Calculated properties

TASK run on interstitial C near the SiO2 interfaces with the +c and −c polar faces of 4H-SiC (interface model 3), 5.0 Å into the amorphous SiO2 from interface 2, the C face, (000-1), of 4H-SiC against SiO2, bonded to 1 O + 1 Si at charge +2, bonded to 1 O + 2 Si at charge -2 (remark: one site in one model; one charge is only metastable; includes a wider rearrangement of the stack; the same calculation in HSE06 missed its lab check) finished: transition level above valence band of 4H-SiC (+1/0) = -0.08 eV, transition level above valence band of 4H-SiC (0/-1) = 3.64 eV